Simulation summary

According to r2SCAN+rVV10, CsVCl₁₄ (C2, monoclinic) has an effective density of states in the valence band at room temperature of 9.4e+20 cm⁻³ and a valence-band separation Ev1 − Ev2 within the VBM spin channel of 0.06 eV.

According to r2SCAN+rVV10, KZnPuS₃ (Cmcm, orthorhombic) has an electron effective mass of 4.30 m0.

At the DFT-r2SCAN level, ordered Ba₀.₅Ca₀.₅ (P4/nmm, tetragonal) shows a formation energy of 0.02 eV/atom.

At the r2SCAN+rVV10 level, FeTa₂Se₅ (Cmcm, orthorhombic) shows a nearest-neighbour Fe–Se distance of 2.36 Å and a nearest-neighbour Ta–Se distance of 2.58 Å.

At the r2SCAN+rVV10 level, C₈H₃NOS₂ (P2₁/c, monoclinic) shows a per-atom electron population of the occupied N(2p) states of 3.5, a band center ε_2p − E_VBM of occupied N states of -3.62 eV, a per-atom electron population of the occupied S(3p) states of 3.8 and a band center ε_3p − E_VBM of occupied S states of -3.58 eV.

At the DFT-r2SCAN level, La3RhAu (Cmcm) shows a Drude plasma energy ħΩ_p of 2.73 eV, a r.m.s. Fermi speed of 3.14 ×10⁵ m/s, an interconnect figure of merit ρλ of 22.2 ×10⁻¹⁶ Ω m², a lowest Drude plasma frequency of 2.57 eV, a maximum plasma energy ħω_p of 2.93 eV and a best-axis ρλ of 20.0 ×10⁻¹⁶ Ω m².

At the r2SCAN+rVV10 level, Rb4CePa3S12 (Im-3m) shows an average Bader volume of Rb of 28.8 Å³, an average Bader volume of Ce of 18.1 Å³, an average Bader volume of Pa of 18.4 Å³ and an average Bader volume of S of 32.9 Å³.

At the r2SCAN+U level, Zn₂Ni₃O₈ (P6₃mc, hexagonal) shows a magnetic moment per atom of 0.00 Bohr magnetons per atom.

According to r2SCAN+rVV10, Rb₃InSe₃ (C2/m, monoclinic) has a Vzz(In) of 10.4 ×10²¹ V/m², an EFG asymmetry parameter η at the In site of 0.63, a magnitude of CQ(In) of 194 MHz and a highest In NQR frequency of 31.3 MHz.

According to DFT-r2SCAN, V₅Se₄ (C2/m, monoclinic) has a log-log slope of magnetic moment versus volume of 0.95 and a bulk modulus (K) of 60.1 GPa.

According to DFT-r2SCAN, Mg5Al2Sn (I4/mcm) has a formation energy of 0.01 eV/atom.

According to DFT-r2SCAN, V₃RhN (Pm3̄m, cubic) has an optical dielectric constant (real part, 633 nm) of -2.7 and an imaginary dielectric function ε2(633 nm) of 29.